Simulation summary

| Formula | Symmetry | Case | Functional | Remark | K$_0$ [GPa] |
|---|---|---|---|---|---|
| In$_3$Pt$_2$Nd$_3$ | No. 189 | - | SevenNet-0 (machine-learned potential) | - | 70 |
| AlIrY | No. 189 | - | r2SCAN | - | 127 |
| AlZn$_4$Sc$_5$ | No. 123 | - | PBEsol | - | 83 |
| Ag$_9$NTe$_3$ | No. 221 | - | BEEF-vdW | - | 53 |
| gallium orthovanadate | No. 65 | - | HSE06 | - | 209 |
| Y6ScAlN8 | P2/m | - | SevenNet-l3i5 (machine-learned potential) | - | 163 |
| AlB4P3As2 | R3m | - | GFN1-xTB (tight binding) | - | 127 |
| BiLu$_5$Se$_4$ | No. 71 | - | PET-OMat-S (machine-learned potential) | - | 74 |
| CoMoSi | No. 62 | - | PET-OMat-S (machine-learned potential) | - | 232 |
| In$_6$AgBa | No. 123 | - | PET-OMAD-S (machine-learned potential) | - | 44 |
| YbLiTe$_2$ | No. 166 | - | BEEF-vdW | - | 34 |
| Al$_3$CuNb$_2$ | No. 166 | - | MACE-MPA-0 (machine-learned potential) | - | 145 |
| orthorhombic MoPO4 | Cmcm, no. 63 | under an applied pressure of 15 GPa | r2SCAN | not the ground state | 161 |
| Cu2ZnSnSTe3 | Cm | - | MACE-MPA-0 (machine-learned potential) | - | 46 |
| Sc$_3$PTe$_2$ | No. 15 | - | MACE-MPA-0 (machine-learned potential) | - | 66 |
| AlMn$_5$Ti$_6$ | No. 71 | - | SevenNet-0 (machine-learned potential) | - | 162 |
| TiPt | No. 198 | - | PET-OMat-S (machine-learned potential) | - | 160 |
| Ga$_2$Ni$_2$ScSr | No. 164 | on the lattice of SrScPt2Ga2 | HSE06 | doubtful: a control may not isolate what it is meant to, or may not be quite as described | 50 |
| RhMn$_4$Ta$_5$ | No. 123 | - | MACE-MPA-0 (machine-learned potential) | - | 232 |
| Ta4AuHgC2 | P-6m2 | - | PET-OMAD-S (machine-learned potential) | - | 197 |
| AlInS$_2$ | No. 8 | on the lattice of InAlSe2 | PBEsol | - | 8 |
| CuCo$_2$CrN | No. 123 | - | SevenNet-l3i5 (machine-learned potential) | - | 230 |
| Mo$_3$NbC$_4$ | No. 42 | - | PET-OMat-S (machine-learned potential) | - | 323 |
| Ag$_2$KAsO$_4$ | No. 23 | - | r2SCAN | - | 64 |
| Ga$_2$PtSrSi | No. 107 | - | PET-MAD-S 1.6 (machine-learned potential) | - | 77 |
| FeCoNi4Zn2C2 | I4/mmm | - | r2SCAN | - | 226 |
| NbTiAs | No. 129 | - | HSE06 | - | 169 |
| CeNF | R-3m | - | PBEsol | - | 134 |
| PbSrSTe | R3m | - | r2SCAN | - | 44 |
| CoFe$_2$Ti$_3$ | No. 8 | - | MACE-MPA-0 (machine-learned potential) | - | 153 |
| MoNiH$_6$ | No. 166 | - | HSE06 | - | 164 |
| SnMg$_2$K$_4$Si | No. 38 | - | PET-OMat-S (machine-learned potential) | - | 14 |